{"compound": "Zn(C2H5)(hfac)* → Zn(C2H5)* + hfac* on the Ir(111) surface", "system": "hfac: hexafluoroacetylacetonate", "method": "harmonic transition-state theory on RPBE//rev-vdW-DF2", "lg(k_rev/s⁻¹) at 300 °C, site-normalised, unit coverages": 10.3, "log10 of the reaction probability per incident gas molecule at 300 °C": -10.2}
{"compound": "amorphous indium gallium oxide (In:Ga = 3:1) with self-trapped holes forming a peroxide defect of charge +2", "system": "on atoms within a few Å of an O site at the top of the valence band, originally bonded to Ga at 2.03 Å, In at 2.08 Å, In at 2.08 Å", "method": "DFT (r2SCAN)", "remark": "a learned potential made the glass; not checked against measurements, and a related check on crystals missed; a single hole may be bound too weakly; one site in one model", "U_eff [eV]": -0.34}
{"compound": "Os", "space_group": "P63/mmc", "system": "free-standing 0.41 nm thick (11-20) film, 3 atomic layers, 300 K, current along [1-100]", "method": "PBEsol + non-self-consistent spin-orbit coupling on rescaled r2SCAN geometries", "remark": "not checked against measurements; functionals differ widely on its moments", "Sharvin conductance per width GSh/W at a Fermi-level offset of -0.2 eV [G₀/nm]": 3.08, "Sharvin conductance per width GSh/W at a Fermi-level offset of -0.1 eV [G₀/nm]": 3.46, "Sharvin conductance per width GSh/W at a Fermi-level offset of +0.1 eV [G₀/nm]": 4.59, "Sharvin conductance per width GSh/W at a Fermi-level offset of +0.2 eV [G₀/nm]": 4.94}
{"compound": "gaseous Ni(MeCp)", "system": "name: (methylcyclopentadienyl)nickel", "method": "ωB97M-V//ωB97X-D3(BJ)", "Ni 3d weight in the hole orbital created by vertical ionization [%]": 68, "C 2p weight in the hole orbital created by vertical ionization [%]": 28, "root-mean-square radius of the orbital emptied on vertical ionisation [Å]": 1.4}